DFT results

## Hf2AgZn2 (P4/mbm), neutral Ag vacancy, 30-atom cell, from the pure elements
PET-OMAD-S (machine-learned potential) results
formation energy: 2.10 eV

## monoclinic Hf3N6Sc2Y (C2/m), neutral antisite Hf on the Sc sublattice, 36 atoms per supercell, pure elements as reference
GGA-PBEsol results
formation energy: 0.55 eV

## monoclinic V6C5 (C2/m), neutral C vacancy (site 1 of 3), 33-atom cell, C-rich
r2SCAN meta-GGA results
formation energy: 1.71 eV

## Ba2La4As3N2 (I4/mmm), neutral La vacancy, 33-atom cell, from the pure elements
GGA-PBEsol results
formation energy: 2.41 eV

## Ba3SrAu4 (Im-3m), neutral Sr interstitial, 32-atom cell, from the pure elements
GGA-PBEsol results
formation energy: 2.53 eV

## tetragonal AuIn4Pd15 (P4/mmm), neutral Pd-site vacancy (site 1 of 6), 40 atoms per supercell, pure elements as reference
SG4 results
remark: doubtful: it includes the strain energy of another functional's geometry
formation energy: 1.45 eV

## monoclinic MoS5Te3W3 (Pm), neutral Te-site vacancy (site 2 of 3), 24 atoms per supercell, pure elements as reference
PET-OMat-S (machine-learned potential) results
remark: doubtful: it includes the strain energy of another functional's geometry
formation energy: 1.94 eV

## tetragonal BiCu2Sc2 (P4/mbm), neutral Cu-site vacancy, 30 atoms per supercell, pure elements as reference
r2SCAN meta-GGA results
formation energy: 0.60 eV

## Sn3Si13 (Cm), neutral Si vacancy (site 13 of 13), 48-atom cell, Sn-rich
DFT-LDA results
remark: doubtful: it includes the strain energy of another functional's geometry
formation energy: 3.68 eV

## orthorhombic ordered AlP0.75As0.25 (Amm2), neutral As-site vacancy, 32 atoms per supercell, pure elements as reference
GGA-PBEsol results
formation energy: 3.83 eV

## tetragonal La4Ni3Sb8 (P-4m2), neutral Sb-site vacancy (site 3 of 4), 30 atoms per supercell, pure elements as reference
HSE06 hybrid DFT results
remark: doubtful: it includes the strain energy of another functional's geometry
formation energy: 2.76 eV

## tetragonal Cu9Pd2Pt (P4/mmm), neutral Cu-site vacancy (site 1 of 4), 48 atoms per supercell, pure elements as reference
GGA-PBEsol results
formation energy: 1.53 eV